Computed values

Task: estimate the DFT (PBEsol) result for Al randomly substituted for Sc in Al₃Sc (space group Pm-3m, #221) (12.0 defects per 100 lattice sites, i.e. 48% of the Sc sublattice).
Answer: minimum Sc–Sc nearest-neighbor distance 3.94 Å, shortest Sc–Al distance 2.79 Å and minimum Al–Al nearest-neighbor distance 2.79 Å

Task: estimate the DFT (PBEsol) result for amorphous Al₂Sc (a-Al₂Sc) (melt-and-quench method) (remark: a learned potential made the glass).
Answer: shortest Sc–Sc nearest-neighbor distance 2.95 Å, shortest Sc–Al distance 2.65 Å and shortest Al–Al nearest-neighbor distance 2.43 Å